Q: What does GGA-PBEsol give for orthorhombic AgAuO2 (space group Cmcm, no. 63) (using the NaAuO2 cell parameters)?
A: The DOS within ~0.2 eV of EF is 0.140 states/eV per atom.

Q: What does r²SCAN give for Sn3MgS4 (space group Pm-3m)?
A: The DOS within ~0.2 eV of EF is 0.022 states/eV per atom, the shear modulus (VRH average) is 35.08 GPa, the E_VRH is 88.56 GPa, the C11 is 147.4 GPa, the C12 is 19.45 GPa and the C44 is 22.91 GPa.

Q: What does HSE give for CsRbZn2Bi2 (space group P4mm)?
A: The DOS within ~0.2 eV of EF is 0.124 states/eV per atom.

Task: estimate the r²SCAN result for tetragonal ScTiPd6 (space group P4/mmm, no. 123) (remark: doubtful).
Answer: DOS within ~0.2 eV of EF 0.503 states/eV per atom